{"formula": "tetragonal STO", "sg": "#140", "case": "Cr at the Ti position (Cr_Ti), charge +1, spin 1/2, about C1 symmetry, nucleus: Ti with 6 O at 1.83 to 2.09 Å, 3.94 Å from the atom with the most spin", "xc": "r²SCAN on HSE06 geometries", "remark": "not checked against measurements; some of the distortion may be the host's own; the sign means little, as η is near 1", "⁴⁷Ti quadrupolar coupling constant [MHz]": -3.15}